Relaxed structures from a DFT study of one Kr atom in amorphous GeS2

They can include metastable forms, forms that only their symmetry keeps from distorting, and reference structures, such as a clean host or a free molecule. Many lattices were held, and may come from another functional. Learned potentials proposed many of the starting structures, and made any amorphous part.

A cell of the film with one added Kr (34 Ge, 1 Kr and 68 S atoms), relaxed in r2SCAN+rVV10:
103
Lattice="13.7177 0.3392 -0.3942 0.3244 13.7285 0.0822 -0.3886 0.0841 14.7193" pbc="T T T"
S 13.072 2.545 0.149
S 10.054 8.08 0.11
S 12.771 10.087 0.086
S 2.179 10.745 0.221
Ge 4.943 7.481 0.405
S 2.89 6.564 0.624
S 6.862 6.404 0.732
S 10.313 4.481 0.902
Ge 8.657 13.213 0.934
Ge 8.629 3.076 1.212
S 13.028 6.64 1.293
S 9.382 11.207 1.344
S 2.517 0.417 1.415
S 9.921 1.063 1.407
S 4.481 3.468 1.43
Ge 11.886 8.571 1.373
S 6.463 0.445 1.613
S 5.155 9.235 1.762
S 13.255 13.023 2.132
Ge 0.444 1.054 2.304
Ge 3.385 5.202 2.289
S 11.168 3.925 2.674
S 7.611 3.679 3.09
Ge 11.613 13.809 3.28
S 1.629 4.352 3.384
S 9.289 6.833 3.35
S 11.786 9.296 3.481
Ge 0.382 6.179 3.642
S 4.866 6.171 3.668
Ge 6.381 0.287 3.824
Ge 9.431 4.699 3.913
S 1.561 8.015 4.129
S 4.566 1.515 4.16
S 6.157 11.886 4.186
S 10.476 12.141 4.205
S 11.853 1.713 4.612
Ge 11.046 7.491 4.556
S 12.73 6.072 4.968
Ge 3.537 7.415 5
S 8.04 1.1 5.089
S 3.909 9.672 5.308
Ge 9.43 13.038 5.955
S 9.659 4.384 6.105
S 6.809 6.859 6.231
S 0.214 12.068 6.253
Ge 12.372 0.422 6.369
Ge 4.63 1.761 6.36
Ge 6.218 11.854 6.392
S 10.191 8.069 6.532
S 2.473 2.215 6.65
S 6.097 3.433 6.808
S 3.304 6.238 6.89
Ge 8.848 6.319 6.943
S 8.321 11.417 7.014
S 4.883 10.131 7.062
Ge 5.377 5.495 7.313
S 10.827 13.648 7.549
S 5.846 13.769 7.583
S 13.308 1.708 7.927
Ge 0.951 11.554 8.3
Ge 1.806 1.061 8.438
S 1.484 9.398 8.411
S 2.8 12.694 8.754
S 13.394 5.025 8.995
S 10.363 3.145 9.116
S 9.054 6.305 9.157
S 5.365 5.908 9.511
S 12.021 8.45 9.513
S 13.141 11.966 9.552
S 2.654 2.325 10.041
Ge 0.03 9.498 10.116
Ge 7.372 5.234 10.207
S 7.13 3.014 10.409
Ge 12.031 3.911 10.369
Ge 13.02 6.684 10.435
Kr 6.029 10.995 10.484
S 9.434 13.722 10.481
Ge 9.189 2.204 10.74
S 12.966 2.059 11.175
S 1.311 7.029 11.581
S 11.655 5.577 11.822
S 0.922 8.987 12.093
Ge 2.288 1.645 12.155
S 7.882 6.207 12.174
S 9.625 10.68 12.262
Ge 9.807 12.893 12.515
S 1.65 13.401 12.562
S 4.512 5.18 12.714
S 9.885 2.81 12.76
S 4.32 1.638 13.109
Ge 11.823 1.728 13.091
Ge 11.308 9.019 13.08
S 1.511 3.461 13.233
S 4.337 8.651 13.2
S 11.796 13.244 13.402
S 7.912 13.577 13.489
Ge 6.509 5.228 13.625
Ge 3.594 3.561 13.97
S 6.942 3.08 14.141
S 4.74 12.263 14.12
Ge 8.162 10.044 14.239
Ge 2.595 12.874 14.532
Ge 3.929 10.304 14.656

A cell of the film with one added Kr (34 Ge, 1 Kr and 68 S atoms), relaxed in r2SCAN+rVV10:
103
Lattice="13.7177 0.3392 -0.3942 0.3244 13.7285 0.0822 -0.3886 0.0841 14.7193" pbc="T T T"
S 13.062 2.589 0.153
S 10.061 8.116 0.199
S 12.763 10.15 0.164
S 2.188 10.778 0.18
Ge 4.952 7.506 0.365
S 2.897 6.596 0.606
S 6.859 6.422 0.728
S 10.319 4.516 0.914
Ge 8.648 13.246 0.936
Ge 8.631 3.111 1.224
S 2.497 0.504 1.282
S 9.911 1.1 1.415
S 4.46 3.456 1.377
S 13.055 6.72 1.36
S 9.353 11.238 1.374
Ge 11.89 8.636 1.459
S 6.457 0.515 1.575
S 5.18 9.272 1.701
S 13.21 13.064 2.12
Ge 3.386 5.196 2.24
Ge 0.446 1.075 2.28
S 11.189 3.937 2.672
S 7.625 3.722 3.104
Ge 11.587 13.852 3.292
S 1.637 4.398 3.382
S 9.333 6.84 3.407
S 4.904 6.096 3.616
S 11.8 9.332 3.578
Ge 0.434 6.251 3.693
Ge 6.363 0.356 3.783
Ge 9.469 4.697 3.94
S 4.516 1.54 4.11
S 1.687 8.068 4.139
Kr 2.645 11.737 4.063
S 6.247 11.936 4.1
S 10.445 12.185 4.214
S 11.852 1.734 4.634
Ge 11.084 7.498 4.622
S 12.797 6.107 5.015
Ge 3.629 7.343 4.965
S 4.985 9.15 5.032
S 7.991 1.145 5.09
Ge 9.341 13.055 5.946
S 13.707 12.338 5.955
S 9.746 4.319 6.117
S 6.893 6.749 6.239
Ge 4.534 1.756 6.313
Ge 6.127 11.886 6.312
Ge 12.257 0.435 6.416
S 2.361 2.153 6.565
S 10.229 8.01 6.61
S 6.028 3.358 6.879
S 3.341 6.232 6.879
S 4.783 10.15 6.862
Ge 8.912 6.228 6.995
S 8.22 11.426 6.986
Ge 5.405 5.464 7.333
S 5.726 13.75 7.537
S 10.684 13.725 7.565
S 13.244 1.692 7.964
Ge 1.743 1.041 8.396
Ge 0.825 11.547 8.364
S 1.377 9.396 8.479
S 2.706 12.664 8.729
S 13.35 5.044 9.017
S 10.351 3.124 9.14
S 9.094 6.266 9.207
S 5.395 5.903 9.524
S 11.939 8.454 9.63
S 13.053 11.97 9.649
Ge 13.663 9.843 9.809
S 2.65 2.318 9.956
Ge 7.393 5.215 10.236
S 7.126 2.999 10.44
Ge 12.01 3.907 10.394
Ge 12.982 6.68 10.485
S 9.455 13.698 10.505
Ge 9.183 2.178 10.765
S 12.955 2.055 11.188
S 1.283 7.031 11.598
S 11.648 5.548 11.878
Ge 2.317 1.644 12.078
S 7.897 6.207 12.192
S 0.888 8.976 12.155
S 9.653 10.666 12.297
Ge 9.831 12.881 12.542
S 1.691 13.392 12.461
S 4.518 5.205 12.703
S 9.875 2.801 12.781
S 4.347 1.659 13.031
Ge 11.821 1.74 13.108
S 1.515 3.444 13.165
S 4.341 8.669 13.154
Ge 11.335 9.031 13.168
S 11.814 13.256 13.432
S 7.928 13.581 13.487
Ge 6.509 5.239 13.628
Ge 3.592 3.561 13.915
S 4.755 12.289 14.076
S 6.943 3.099 14.153
Ge 8.169 10.052 14.27
Ge 2.603 12.901 14.456
Ge 3.936 10.331 14.601

A cell of the film with one added Kr (34 Ge, 1 Kr and 68 S atoms), relaxed in r2SCAN+rVV10:
103
Lattice="13.7177 0.3392 -0.3942 0.3244 13.7285 0.0822 -0.3886 0.0841 14.7193" pbc="T T T"
S 10.007 7.991 0.031
S 12.737 10 0.039
S 13.078 2.491 0.142
S 2.151 10.798 0.193
Ge 4.948 7.482 0.37
S 2.918 6.518 0.584
S 6.868 6.407 0.723
S 10.328 4.376 0.914
Ge 8.703 13.149 0.956
Ge 8.636 2.98 1.209
S 13.029 6.534 1.205
Ge 11.849 8.446 1.277
S 2.56 0.425 1.436
S 4.558 3.467 1.443
S 9.398 11.132 1.355
S 9.955 0.98 1.463
S 6.495 0.372 1.623
S 5.108 9.237 1.735
S 13.321 12.956 2.111
Ge 0.464 1.014 2.296
Ge 3.428 5.189 2.274
S 11.168 3.815 2.688
S 7.601 3.576 3.081
S 1.672 4.296 3.332
S 9.254 6.713 3.325
Ge 11.712 13.706 3.325
S 11.704 9.18 3.364
Ge 0.39 6.101 3.553
S 4.904 6.172 3.648
Ge 6.437 0.225 3.835
Ge 9.416 4.588 3.91
S 1.625 7.937 3.903
S 4.629 1.465 4.176
S 6.193 11.828 4.193
S 10.62 12.03 4.275
Ge 11.026 7.381 4.492
S 11.978 1.608 4.649
S 12.738 5.973 4.871
Ge 3.534 7.39 4.961
S 8.137 1.011 5.072
S 3.81 9.655 5.393
Ge 9.518 12.956 5.98
S 9.646 4.292 6.101
S 6.793 6.814 6.217
Kr 13.323 9.209 6.299
Ge 4.678 1.712 6.377
Ge 6.265 11.809 6.394
Ge 12.485 0.396 6.471
S 10.202 7.944 6.497
S 0.524 12.146 6.53
S 2.52 2.181 6.645
S 6.119 3.4 6.822
S 3.272 6.177 6.832
Ge 8.825 6.234 6.917
S 8.367 11.345 7.022
S 4.883 10.115 7.079
Ge 5.352 5.457 7.291
S 10.918 13.551 7.59
S 5.931 13.731 7.583
S 13.328 1.827 7.952
Ge 1.834 1.228 8.534
Ge 1.156 11.679 8.648
S 13.265 5.093 8.924
S 1.913 9.615 9.025
S 10.326 3.108 9.115
S 9.024 6.262 9.131
S 2.903 12.94 9.122
S 5.33 5.877 9.489
S 12.135 8.589 9.544
S 13.212 12.032 9.765
S 2.575 2.576 10.115
Ge 7.341 5.209 10.196
S 7.096 2.993 10.428
Ge 11.969 3.956 10.351
Ge 12.992 6.724 10.412
Ge 0.152 9.581 10.42
S 9.368 13.702 10.477
Ge 9.155 2.18 10.746
S 12.98 2.146 11.174
S 1.289 6.976 11.623
S 11.604 5.636 11.795
Ge 2.259 1.742 12.189
S 7.884 6.188 12.151
S 9.589 10.658 12.239
S 0.828 8.824 12.413
Ge 9.799 12.868 12.5
S 1.612 13.499 12.595
S 4.541 5.169 12.713
S 9.883 2.785 12.757
Ge 11.263 8.969 13.011
S 4.304 1.651 13.107
Ge 11.83 1.711 13.064
S 4.336 8.662 13.17
S 1.518 3.519 13.346
S 11.816 13.217 13.325
S 7.934 13.556 13.521
Ge 6.534 5.212 13.627
Ge 3.625 3.574 14.002
S 6.952 3.054 14.129
S 4.728 12.258 14.07
Ge 8.151 10.007 14.231
Ge 2.61 12.917 14.522
Ge 3.892 10.31 14.621

A cell of the film with one added Kr (34 Ge, 1 Kr and 68 S atoms), relaxed in r2SCAN+rVV10:
103
Lattice="13.7177 0.3392 -0.3942 0.3244 13.7285 0.0822 -0.3886 0.0841 14.7193" pbc="T T T"
Ge 4.305 10.23 -0.052
S 12.781 10.081 0.026
S 13.055 2.527 0.122
S 10.074 8.062 0.073
S 2.193 10.779 0.343
Ge 4.949 7.485 0.352
S 6.887 6.427 0.638
S 2.917 6.541 0.606
S 10.316 4.477 0.827
Ge 8.65 13.207 0.899
Ge 8.628 3.082 1.16
S 13.092 6.624 1.228
Ge 11.924 8.545 1.303
S 9.387 11.209 1.32
S 2.529 0.475 1.401
S 9.913 1.057 1.373
S 4.546 3.466 1.391
S 6.45 0.429 1.577
S 5.192 9.218 1.732
S 13.271 13.037 2.106
Ge 0.443 1.075 2.29
Ge 3.444 5.185 2.26
S 11.19 3.918 2.588
S 7.633 3.686 3.048
Ge 11.616 13.82 3.241
S 9.332 6.826 3.292
S 1.694 4.337 3.361
S 11.839 9.281 3.41
Ge 0.431 6.16 3.584
S 4.947 6.188 3.588
Ge 6.361 0.254 3.781
Ge 9.472 4.691 3.851
S 4.554 1.486 4.137
S 1.623 7.988 4.072
S 6.129 11.855 4.158
S 10.52 12.136 4.183
Ge 11.098 7.482 4.485
S 11.827 1.754 4.554
S 12.771 6.05 4.901
Ge 3.601 7.387 4.941
S 8.025 1.069 5.033
S 3.879 9.64 5.384
Ge 9.441 13.031 5.909
S 9.735 4.363 6.038
S 6.897 6.798 6.126
S 0.182 12.153 6.223
Ge 12.346 0.508 6.34
Ge 4.657 1.721 6.337
Ge 6.242 11.825 6.361
S 10.249 8.06 6.461
S 2.511 2.211 6.653
S 6.173 3.35 6.771
S 3.386 6.107 6.763
Ge 8.93 6.295 6.88
S 8.354 11.389 6.958
S 4.955 10.081 7.073
Ge 5.475 5.428 7.208
S 10.797 13.725 7.506
S 5.838 13.718 7.568
S 13.308 1.793 7.884
S 1.291 9.428 8.344
Ge 0.845 11.599 8.279
Ge 1.794 1.064 8.428
S 2.724 12.678 8.772
S 10.423 3.099 9.078
S 9.172 6.264 9.09
S 13.426 5.18 9.284
S 5.522 5.89 9.392
S 11.868 8.428 9.487
S 13.022 11.993 9.518
Ge 13.561 9.842 9.672
S 2.628 2.321 10.043
Ge 7.486 5.196 10.134
Kr 2.551 6.86 10.117
S 7.182 2.99 10.351
Ge 12.001 3.91 10.421
S 9.425 13.67 10.432
Ge 9.221 2.145 10.679
Ge 12.713 6.767 10.712
S 12.971 2.061 11.187
S 11.366 5.467 11.905
S 7.88 6.214 12.103
Ge 2.264 1.639 12.16
S 0.541 9.306 12.183
S 9.532 10.681 12.248
Ge 9.772 12.881 12.488
S 0.403 7.301 12.644
S 1.619 13.398 12.591
S 9.859 2.715 12.729
S 4.512 5.164 12.655
Ge 11.301 9.059 13.005
S 4.31 1.627 13.081
Ge 11.815 1.674 13.081
S 4.246 8.679 13.173
S 1.512 3.462 13.252
S 11.776 13.194 13.365
Ge 6.514 5.226 13.549
S 7.89 13.594 13.463
Ge 3.611 3.558 13.942
S 6.945 3.082 14.086
S 4.726 12.263 14.091
Ge 8.15 10.01 14.244
Ge 2.598 12.889 14.555

A cell of the film (34 Ge and 68 S atoms), relaxed in r2SCAN+rVV10:
102
Lattice="13.7177 0.3392 -0.3942 0.3244 13.7285 0.0822 -0.3886 0.0841 14.7193" pbc="T T T"
S 13.071 2.542 0.148
S 10.051 8.08 0.114
S 12.769 10.089 0.092
S 2.185 10.752 0.223
Ge 4.946 7.492 0.399
S 2.891 6.578 0.624
S 6.861 6.408 0.733
S 10.316 4.483 0.905
Ge 8.664 13.215 0.934
Ge 8.631 3.079 1.213
S 13.028 6.645 1.296
S 9.386 11.208 1.346
S 2.525 0.422 1.408
S 9.925 1.067 1.41
S 4.477 3.479 1.433
Ge 11.881 8.573 1.377
S 6.467 0.444 1.61
S 5.159 9.246 1.757
S 13.264 13.025 2.129
Ge 0.452 1.052 2.298
Ge 3.385 5.217 2.29
S 11.168 3.925 2.677
S 7.609 3.678 3.089
Ge 11.623 13.814 3.278
S 1.632 4.362 3.384
S 9.286 6.83 3.354
S 11.781 9.295 3.486
Ge 0.381 6.184 3.644
S 4.867 6.188 3.667
Ge 6.385 0.286 3.821
Ge 9.428 4.696 3.917
S 1.559 8.022 4.138
S 4.57 1.514 4.154
S 6.156 11.885 4.18
S 10.49 12.145 4.203
S 11.867 1.715 4.612
Ge 11.043 7.489 4.559
S 12.729 6.073 4.97
Ge 3.534 7.418 5.009
S 8.043 1.097 5.085
S 3.897 9.675 5.336
Ge 9.438 13.038 5.95
S 9.659 4.379 6.108
S 6.809 6.853 6.234
S 0.217 12.065 6.26
Ge 12.379 0.424 6.371
Ge 4.63 1.753 6.355
Ge 6.227 11.853 6.385
S 10.19 8.063 6.537
S 2.471 2.196 6.643
S 6.098 3.425 6.804
S 3.303 6.224 6.886
Ge 8.847 6.314 6.949
S 8.331 11.411 7.005
S 4.904 10.129 7.071
Ge 5.378 5.485 7.312
S 10.829 13.657 7.545
S 5.849 13.763 7.579
S 13.311 1.707 7.932
Ge 0.949 11.551 8.308
Ge 1.809 1.054 8.44
S 1.472 9.392 8.421
S 2.799 12.687 8.769
S 13.392 5.029 9.007
S 10.364 3.139 9.117
S 9.053 6.301 9.162
S 5.364 5.891 9.511
S 12.008 8.448 9.525
S 13.13 11.965 9.552
S 2.662 2.325 10.036
Ge 0.015 9.498 10.123
Ge 7.373 5.225 10.21
S 7.132 3.006 10.41
Ge 12.028 3.909 10.373
Ge 13.008 6.684 10.449
S 9.44 13.712 10.478
Ge 9.191 2.194 10.74
S 12.966 2.058 11.177
S 1.291 7.036 11.615
S 11.642 5.57 11.829
S 0.897 8.999 12.109
Ge 2.295 1.651 12.152
S 7.884 6.2 12.175
S 9.62 10.671 12.258
Ge 9.811 12.885 12.513
S 1.653 13.408 12.557
S 4.51 5.186 12.718
S 9.886 2.8 12.761
S 4.321 1.648 13.116
Ge 11.825 1.72 13.091
Ge 11.31 9.018 13.086
S 1.508 3.465 13.229
S 4.343 8.662 13.193
S 11.802 13.235 13.396
S 7.92 13.577 13.489
Ge 6.508 5.228 13.627
Ge 3.588 3.57 13.974
S 6.943 3.082 14.144
S 4.745 12.269 14.104
Ge 8.162 10.045 14.244
Ge 2.601 12.879 14.524
Ge 3.935 10.313 14.649
